1. NaCl-type GdP: r2SCAN meta-GGA Raman scattering efficiency of the most intense mode 0 ×10⁻⁹ per cm per sr, total Raman scattering efficiency S 0 ×10⁻⁹ per cm per sr
2. tetragonal YRh₂PtB (P4/mmm): r2SCAN meta-GGA Raman scattering efficiency of the most intense mode 0 ×10⁻⁹ per cm per sr, total Raman scattering efficiency S 0 ×10⁻⁹ per cm per sr